Q: What does rev-vdW-DF2//r2SCAN+rVV10 give for the reaction O-Ta(NMe2)4* + OH → O-Ta(NMe2)3(OH)* + NMe2 (ligand's substitution by a radical; following O-H* + Ta(NMe2)5 → O-Ta(NMe2)4* + HNMe2; the grafted Ta is bonded to one O of the surface) on hydroxylated α-cristobalite SiO2(101) with 4.9 single silanols per nm² (1.63 nm² simulation cell) (remark: not checked against measurements; a lower path may exist; the saddle may be that of another motion)?
A: The transition state energy with respect to the isolated reactants is -1.80 eV and the activation energy of the reverse reaction starting from an intermediate is 0.35 eV.